* tetragonal ThOPo (P4/nmm): r²SCAN theoretical largest Eg near the Fermi energy 0.750 eV, theoretical energy separation between the highest filled and lowest empty states 0.750 eV
* orthorhombic Ga3In3As2Sb4 (C222): HSE06 enthalpy of formation 0.03 eV per atom
* Co5NiGa6 (Cmmm), (010) surface, 6.0 Å film: r²SCAN near-Fermi-level density of states (DOS, window half-width ≈ 0.2 eV) 0.537 states/eV per atom, spin polarization P close to the Fermi level -21.50 %, maximum atom-resolved spin moment 1.044 Bohr magnetons
* Sr2TeBr2 (R-3m), sheet, 2 layers: HSEsol+SOC (remark: doubtful: the result may owe much to the strain of another method's geometry) theoretical Eg^dir 3.755 eV
* monoclinic Ge2SiC (Pm), P-on-Si substitution (next to 3 C), substitution level 1/6: GFN1-xTB (tight binding) near-Fermi-level density of states (DOS, window half-width ≈ 0.4 eV) 0.180 states/eV per atom
* Zr5Te4 (I4/m): GGA-PBEsol near-Fermi-level density of states (DOS, window half-width ≈ 0.2 eV) 0.611 states/eV per atom
* tetragonal PtPdGe (I-4m2), (100) face, t_film = 4.0 Å: rVV10 E_vac − EF 5.14 eV
* M-YTaO4 (C2/c), (110) surface, 9.5 Å film: LDA VBM depth below vacuum 5.61 eV
* CaH2O2 (P-3m1), neutral H vacancy, 45-atom cell: PBEsol+SOC total magnetization of the cell 0.999 Bohr magnetons, maximum atom-resolved spin moment 0.659 Bohr magnetons, largest magnitude of the atomic orbital moment μL 0.000 Bohr magnetons
* Mg2TiO4 (P4122), Pt substituting for Mg (6-fold site), 1 in 8: vdW-DF (remark: doubtful: it includes the strain energy of another functional's geometry) energy of substitution 6.95 eV
* rhombohedral NiPtHf2Si2 (R3m), (11-20) face, t_film = 8.3 Å: r²SCAN VBM depth below vacuum 4.12 eV
* Co2Pd3Ni2 (R3m): SevenNet-l3i5 (machine-learned potential) elastic tensor component C44 54.33 GPa, νH 0.347, aggregate compressional wave velocity VP 5.255 km/s, speed of sound (shear waves, polycrystal) 2.542 km/s, elastic Debye temperature θD 360.8 K
* cubic CoCr2Ge (F-43m): LDA (remark: doubtful) magnetization M 0.28 μB/atom
* tetragonal AcLi2BS4 (I-42m), (100) face, t_film = 9.5 Å: GGA-PBEsol E_surf 0.75 J/m^2
* tetragonal AlAuTe2 (I-42d): GGA-PBEsol G_Hill 19.89 GPa, Young's modulus (Voigt–Reuss–Hill average) 53.45 GPa, elastic tensor component C11 74.31 GPa, elastic tensor component C12 48.36 GPa, elastic tensor component C13 48.95 GPa, elastic tensor component C33 72.22 GPa
* trigonal NbTiHfN3 (P3m1): HSE06 theoretical band gap 0.00 eV
* Na2MoF6 (P-31m), neutral Na interstitial, 27-atom cell: r²SCAN maximum host-atom displacement 1.957 angstrom
* trigonal MoNbN (P3m1), (11-20) face, t_film = 4.6 Å: MS0 (remark: doubtful: it includes the strain energy of another functional's geometry) E_surf 2.30 J/m^2
* orthorhombic Y2CsBr7 (Cmmm): mBEEF enthalpy of formation -2.19 eV per atom
* trigonal NiMnCl6 (P-31m): r2SCAN+rVV10 length of lattice vector a 6.024 angstrom, lattice constant c 5.755 angstrom
* Mn3Fe3Ni4 (P4/mmm): HISS theoretical band gap 0.00 eV
* orthorhombic Hf8TeSeS2 (Imm2): PET-OMat-S (machine-learned potential) bulk modulus K 119 GPa
* monoclinic Ga3InTeSe3 (Cm), ultrathin sheet, 1-layer slab: LDA (remark: doubtful) VBM depth below vacuum 5.41 eV
* Ba8Pt5 (Amm2), neutral Ba vacancy (9-fold site), 26-atom cell, Pt-rich: r2SCAN+SOC (remark: doubtful: it includes the strain energy of another functional's geometry) formation energy 0.46 eV
* A-Gd2O3, Er-on-Gd substitution, substitution level 1/12: r²SCAN (remark: doubtful) theoretical largest Eg near the Fermi energy 3.026 eV [observed: undoped Gd2O3 (Ia-3): band gap = 5.2 eV]
* AmCl3 (P63/m): LDA (remark: doubtful) near-Fermi-level density of states (DOS, window half-width ≈ 0.4 eV) 1.742 states/eV per atom, spin polarization P close to the Fermi level 100 %
* Ti5NbC3N3 (P3m1), F substituting for N (site 3 of 3), 1 in 12: GGA-PBEsol near-Fermi-level density of states (DOS, window half-width ≈ 0.4 eV) 0.341 states/eV per atom
* rhombohedral Ga2Ag2Mg2Ba (R-3m), (10-11) face, t_film = 11.6 Å: HSE06 (remark: doubtful: it includes the strain energy of another functional's geometry) E_surf 0.90 J/m^2
* LaLuRh5B4 (Fmm2): PET-OMAD-S (machine-learned potential) G_Hill 71.42 GPa, Young's modulus (Voigt–Reuss–Hill average) 189.5 GPa, highest Γ-point phonon frequency of the simulation cell 730.6 cm^-1, mixing energy relative to La2Rh5B4 and Lu2Rh5B4 in the Fmmm structure 9.288 meV atom⁻¹, νH 0.327, aggregate compressional wave velocity VP 5.332 km/s
* CsRb3Pd2H4 (Amm2): r²SCAN directional harmonic mean hole mass ⟨1/mh*⟩⁻¹ 2.284 m₀, G_Hill 7.22 GPa, Young's modulus (Voigt–Reuss–Hill average) 18.77 GPa, mixing energy relative to Cs2PdH2 and Rb2PdH2 in the I4/mmm structure 5.515 meV atom⁻¹, νH 0.300, aggregate compressional wave velocity VP 2.487 km/s
* tetragonal AlTi5Sb2 (I4/mcm), (101) face, t_film = 9.2 Å: r²SCAN E_vac − EF 3.86 eV
* tetragonal AuBa2Sb (P4/mmm): HISS near-Fermi-level density of states (DOS, window half-width ≈ 0.4 eV) 0.266 states/eV per atom, G_Hill 19.10 GPa, Young's modulus (Voigt–Reuss–Hill average) 48.10 GPa, elastic tensor component C11 56.71 GPa, elastic tensor component C12 20.92 GPa, elastic tensor component C13 20.51 GPa